DFT results

- a-In–Ga–Zn–O with cation ratio In:Ga:Zn = 1:4:1, Ga atom (bonded to 4 O at 1.81 to 1.86 Å), quenched sample no. 8, free of defects: LAK on r2SCAN geometries (remark: such values missed their lab check; a learned potential made the glass) quadrupole coupling C_Q of ⁷¹Ga 18.0 MHz
- amorphous Ga-Zn-O with Ga:Zn = 2:1, Ga atom (bonded to 4 O; to 5 O without the defect; 2.18 Å from the defect) at an O vacancy holding one H (charge +1; as H on metal; the missing O was bonded to 2 Ga and 2 Zn; nearest metals Ga at 1.7 Å, Ga at 2.2 Å, Zn at 2.5 Å, Zn at 2.5 Å and Zn at 2.9 Å): LAK on r2SCAN geometries (remark: such values missed their lab check; a learned potential made the glass) quadrupole coupling C_Q of ⁷¹Ga 31.3 MHz
- amorphous Ga-Zn oxide (Ga:Zn = 5:1), Ga atom (bonded to 4 O; 2.39 Å from the defect) at an O vacancy holding two H (charge +2; as one H on metal and a hydroxyl; the missing O was bonded to 2 Ga and 1 Zn; nearest metals Ga at 1.8 Å, Ga at 2.1 Å, Zn at 2.5 Å, Ga at 2.9 Å and Ga at 3.1 Å): HSE06 on r2SCAN geometries (remark: such values missed their lab check; a learned potential made the glass) quadrupole coupling C_Q of ⁷¹Ga 16.6 MHz
- amorphous In-Ga oxide (In:Ga = 1:2), Ga atom (bonded to 4 O at 1.85 to 1.86 Å), defect-free, quenched sample 6: r2SCAN with semicore states (remark: such values missed their lab check; a learned potential made the glass; the sign means little, as η is near 1) quadrupole coupling C_Q of ⁷¹Ga -13.4 MHz
- non-crystalline Ga₂O₃, Ga atom (bonded to 4 O at 1.82 to 1.89 Å) (the 2nd highest in coupling of 4 such), quenched sample no. 8, free of defects: r2SCAN with semicore states (remark: such values missed their lab check; a learned potential made the glass; the sign means little, as η is near 1) quadrupole coupling C_Q of ⁷¹Ga -19.9 MHz
- amorphous In-Ga oxide (In:Ga = 1:5), Ga atom (bonded to 4 O; 3.16 Å from the defect) (the lower in coupling of 2 such) at an O vacancy with two H 4.2 and 7.2 Å away (charge +2; as one H on metal and a hydroxyl; the missing O was bonded to 3 Ga; the metals nearest to the vacant site are Ga at 1.9 Å, Ga at 2.2 Å, Ga at 2.3 Å, Ga at 3.0 Å and Ga at 3.0 Å): LAK on r2SCAN geometries (remark: such values missed their lab check; a learned potential made the glass) quadrupole coupling C_Q of ⁷¹Ga -20.0 MHz
- a-In–Ga–Zn–O with cation ratio In:Ga:Zn = 2:3:1, Ga atom (bonded to 4 O; 3.90 Å from the defect) at interstitial H (charge -1; as H on metal; nearest metals Ga at 1.7 Å, Zn at 1.8 Å, Ga at 2.7 Å, Ga at 3.1 Å and In at 3.2 Å): r2SCAN (remark: such values missed their lab check; a learned potential made the glass; usually not the lowest form at this charge) quadrupole coupling C_Q of ⁷¹Ga -8.9 MHz, field-gradient asymmetry η 0.74